Calculated properties

Calculations on V₅Mo₂Cr (Pbam, no. 55) with r²SCAN yield an average QTAIM atomic volume of V of 11.7 Å³, an average QTAIM atomic volume of Mo of 18.6 Å³ and an average QTAIM atomic volume of Cr of 14.1 Å³.
Calculations on LaPd₂In₂ (P2₁/m, no. 11) with r²SCAN yield an average QTAIM atomic volume of La of 23.9 Å³, an average QTAIM atomic volume of Pd of 23.5 Å³ and an average QTAIM atomic volume of In of 22.0 Å³.
Calculations on BaAu2In2 (C2/m) with r²SCAN yield an average QTAIM atomic volume of Ba of 27.9 Å³, an average QTAIM atomic volume of Au of 28.6 Å³ and an average QTAIM atomic volume of In of 25.0 Å³.
Calculations on YCoRuSi₂ (I4̄m2, no. 119) with r²SCAN yield an average QTAIM atomic volume of Y of 14.4 Å³, an average QTAIM atomic volume of Co of 13.9 Å³, an average QTAIM atomic volume of Ru of 20.0 Å³ and an average QTAIM atomic volume of Si of 14.7 Å³.
With r²SCAN+U, we obtain for CaZn₂MnF₈ (I4̄, no. 82) an average QTAIM atomic volume of Ca of 10.9 Å³, an average QTAIM atomic volume of Zn of 9.5 Å³, an average QTAIM atomic volume of Mn of 9.8 Å³ and an average QTAIM atomic volume of F of 13.1 Å³.
With r²SCAN+rVV10, we obtain for Rb₂SrCd₂S₄ (C2/m, no. 12) an average QTAIM atomic volume of Rb of 28.7 Å³, an average QTAIM atomic volume of Sr of 18.5 Å³, an average QTAIM atomic volume of Cd of 19.6 Å³ and an average QTAIM atomic volume of S of 34.2 Å³.
With r²SCAN, we obtain for YRh₂P₂ (P4/nmm, no. 129) an average QTAIM atomic volume of Y of 14.5 Å³, an average QTAIM atomic volume of Rh of 16.9 Å³ and an average QTAIM atomic volume of P of 15.6 Å³.
With r²SCAN, we obtain for Ni₂Rh₂Ir (R3̄m, no. 166) an average QTAIM atomic volume of Ni of 11.3 Å³, an average QTAIM atomic volume of Rh of 13.6 Å³ and an average QTAIM atomic volume of Ir of 14.3 Å³.